Computed values

K2PtI2Br4 in I4/mmm by r2SCAN+rVV10 -> Br 4p orbital occupancy per atom 5.4, centre of gravity of the occupied Br 4p states with respect to the top of the valence band -2.03 eV
LuRh3C in Pm-3m by r²SCAN -> C 2p orbital occupancy per atom 3.1, normalized first moment of the occupied C 2p projected density of states about E_F -6.07 eV
Sr3NiInO6 in C2/c by r2SCAN+U -> O 2p orbital occupancy per atom 5.2, centre of gravity of the occupied O 2p states with respect to the top of the valence band -2.26 eV
KAmPo2 in R-3m by r2SCAN+rVV10 -> Po 6p orbital occupancy per atom 4.5, normalized first moment of the occupied Po 6p projected density of states about E_F -1.61 eV